DFT results

## clean Au(111) single-crystal surface, ordered monolayer of the sulfonic acid C18H38O3S (R-SO3H → RSO3* + ½ H2, R = octadecyl), areal density 3.43 nm⁻², 1-molecule supercell
optB88-vdW on rev-vdW-DF2 geometries results
remark: not checked against measurements; without the herringbone reconstruction
reaction energy per molecule (from the uncoated surface and the gas, negative if favourable): -2.22 eV